{"formula": "MnIr₂Al₄", "sg": "R-3m", "xc": "vdW-DF-cx", "volume [Å³/atom]": 14.8}
{"formula": "Zn₄InGaO₇", "sg": "P6₃/mmc", "xc": "MACE-MPA-0+D3(BJ) (machine-learned potential)", "volume [Å³/atom]": 12.1}
{"formula": "BaPbSn₂O₆", "sg": "Amm2", "case": "biaxially strained by +1% in the (001) plane", "xc": "PBEsol", "volume [Å³/atom]": 14.0}
{"formula": "MnFeIr2Co2In2", "sg": "P-4m2", "case": "P-4m2 order with 33% unlike pairs", "xc": "PBEsol", "volume [Å³/atom]": 14.1}
{"formula": "LiYI4", "sg": "C2/m", "xc": "rev-vdW-DF2", "volume [Å³/atom]": 37.0}
{"formula": "YRu₂Cd₃", "sg": "P6/mmm", "case": "external pressure of 15 GPa", "xc": "SG4", "volume [Å³/atom]": 17.7}
{"formula": "C₁₆H₁₂N₈Se₂", "sg": "P-1", "case": "external pressure of 3 GPa", "xc": "HSE06+D3", "volume [Å³/atom]": 9.3}
{"formula": "BaCu2P2", "sg": "I4/mmm", "xc": "r2SCAN", "volume [Å³/atom]": 19.2}
{"formula": "Y₃GaSe₂", "sg": "Immm", "case": "external pressure of 6 GPa", "xc": "r2SCAN", "volume [Å³/atom]": 22.9}
{"formula": "Ta₃CrAl₂C₂", "sg": "P3m1", "case": "biaxially strained by +3% in the (0001) plane", "xc": "SevenNet-l3i5 (machine-learned potential)", "volume [Å³/atom]": 14.3}
{"formula": "GeH₃Cl", "sg": "Cmc2₁", "case": "external pressure of 3 GPa", "xc": "MACE-MPA-0+D3(BJ) (machine-learned potential)", "volume [Å³/atom]": 14.2}
{"formula": "W₆CoPtNi₄", "sg": "Amm2", "case": "biaxially strained by -3% in the (100) plane", "xc": "PBEsol", "volume [Å³/atom]": 12.8}